a Si vacancy with added 3 H near the interface of Si4O5N2 on Si(001) (3.4 Å into the Si from interface 1) was studied in HSE06 hybrid DFT (remark: one site in one model; a nearby site is lower; a lower state of another sort isn't counted; a broken-symmetry spin state; not checked against measurements), where its −ΔE for the capture of 3 free H atoms, with q = 0 before and after capture equals 9.48 eV and its binding energy w.r.t. 3 gas-phase H atoms (positive when bound), mid-gap Fermi level of Si equals 9.48 eV.

a Si vacancy with added 3 H near the interface of Si3N4 on Si(001) (1.2 Å into the Si from interface 1) was studied in HSE06 hybrid DFT (remark: one site in one model; includes a wider rearrangement of the stack; its rebonding leaves an atom further out short of a bond; not checked against measurements), where its −ΔE for the capture of 3 free H atoms, with q = 0 before and after capture equals 8.24 eV.

a 3H-decorated Si vacancy near the HfO2/Si(001) interface (top interface HfO2/Si(001), no. 1, 3.1 Å on the Si side) was studied in HISS (remark: one site in one model; includes a wider rearrangement of the stack; its rebonding leaves an atom further out short of a bond; not checked against measurements), where its E_bind (positive = bound) referenced to 3 H atoms in vacuum, E_F = E_V of Si equals 7.31 eV and its binding energy w.r.t. 3 gas-phase H atoms (positive when bound), mid-gap Fermi level of Si equals 8.33 eV.